DFT results

r²SCAN run on Ti₄MoWAl₆ (space group C2/m, #12) finished: density = 5.613 g/cm³, mean distance to the nearest neighbour = 2.702 Å, lattice constant a = 8.103 Å, lattice constant b = 8.408 Å, lattice constant c = 5.859 Å, β of the conventional cell = 110.2 °
r²SCAN run on TaW (space group Pmm2, #25) finished: density = 17.64 g/cm³, mean distance to the nearest neighbour = 2.637 Å, lattice constant a = 5.152 Å, lattice constant b = 5.172 Å, lattice constant c = 5.155 Å, mean distance from the Ta site to its first shell of neighbours = 2.974 Å